- oxygen vacancy (V_O) close to the interface between amorphous Y₂O₃ and amorphous SiO₂, 1.3 Å into the amorphous Y2O3 from interface 1, total charge 0, reaction: among the atoms of the O vacancy + H2, a step that breaks Y-O, Y-H, Y-O and Y-H and forms Y-H, Y-O, Y-H and Y-H: r2SCAN+rVV10 (remark: one path at one site in one model; an end point may not be fully relaxed; not checked against measurements) IS energy referenced to the separated reactants, neutral site and gas-phase H₂ -1.99 eV
- an O vacancy near the interface of amorphous Al2O3 on monolayer MoS2, 2.1 Å into the amorphous Al2O3 from interface 1, total charge 0, reaction: the O vacancy + H2 → 2 H on its cations: r2SCAN+rVV10 (remark: one path at one site in one model; may include a change elsewhere in the stack; not checked against measurements) IS energy referenced to the separated reactants, neutral site and gas-phase H₂ 0.36 eV, transition-state energy relative to the isolated neutral site and gas-phase H₂ 0.75 eV, EFS relative to neutral site + H₂(g) -0.64 eV
- a regular Si-O bond near the interface of Si4O5N2 on Si(001), 1.3 Å into the Si from interface 2, total charge 0, reaction: Si-O + H2 → Si-H + H-O: r²SCAN (remark: one path at one site in one model; not checked against measurements) IS energy referenced to the separated reactants, neutral site and gas-phase H₂ 1.04 eV, transition-state energy relative to the isolated neutral site and gas-phase H₂ 2.19 eV, EFS relative to neutral site + H₂(g) 1.10 eV
- a regular Si-N bond near the interface of Si3N4 on Si(001), 1.8 Å into the amorphous Si3N4 from interface 1, total charge 0, reaction: among the atoms of Si-N + H2, a step that breaks H-H and forms Si-H, Si-H and N-H: HSE (remark: one path at one site in one model; not checked against measurements) IS energy referenced to the separated reactants, neutral site and gas-phase H₂ 0.27 eV, EFS relative to neutral site + H₂(g) 1.25 eV
- oxygen vacancy (V_O) close to the interface between amorphous La₂O₃ and amorphous SiO₂, 5.9 Å into the amorphous SiO2 from interface 1, total charge 0, reaction: Si-Si + H2 → Si-H + H-Si: r²SCAN (remark: one path at one site in one model; not checked against measurements) IS energy referenced to the separated reactants, neutral site and gas-phase H₂ -0.06 eV, transition-state energy relative to the isolated neutral site and gas-phase H₂ 1.90 eV, EFS relative to neutral site + H₂(g) -0.72 eV
- a regular Al-O bond near the interface of Al2O3 on Si(001), 1.8 Å into the amorphous Al2O3 from interface 1, the upper (001) face of Si against Al2O3, total charge 0, reaction: Al-O + H2 → Al-H + H-O: r2SCAN+rVV10 (remark: one path at one site in one model; not checked against measurements) IS energy referenced to the separated reactants, neutral site and gas-phase H₂ 0.02 eV, transition-state energy relative to the isolated neutral site and gas-phase H₂ 1.46 eV, EFS relative to neutral site + H₂(g) 1.01 eV
- O vacancy in the near-interface region of amorphous SiO₂ on a single MoS₂ layer, 4.5 Å into the amorphous SiO2 from interface 1, total charge 0, reaction: Si-Si + H2 → Si-H + H-Si: r2SCAN+rVV10 (remark: one path at one site in one model; may include a change elsewhere in the stack; not checked against measurements) IS energy referenced to the separated reactants, neutral site and gas-phase H₂ -0.11 eV, transition-state energy relative to the isolated neutral site and gas-phase H₂ 2.49 eV, EFS relative to neutral site + H₂(g) -0.27 eV
- an O vacancy near the interface of orthorhombic HfO2(100) on amorphous SiO2, 1.8 Å into the orthorhombic HfO2 from interface 1, total charge 0, reaction: the O vacancy + H2 → 2 H on its cations: r2SCAN+rVV10 (remark: one path at one site in one model; an end point may not be fully relaxed; not checked against measurements) IS energy referenced to the separated reactants, neutral site and gas-phase H₂ -0.03 eV
- O-vacancy defect near the interface between SiO₂ and Si(110), 0.1 Å into the Si from interface 1, total charge 0, reaction: Si-Si + H2 → Si-H + H-Si: HISS (remark: one path at one site in one model; not checked against measurements) IS energy referenced to the separated reactants, neutral site and gas-phase H₂ 0.09 eV, transition-state energy relative to the isolated neutral site and gas-phase H₂ 2.40 eV, EFS relative to neutral site + H₂(g) -0.27 eV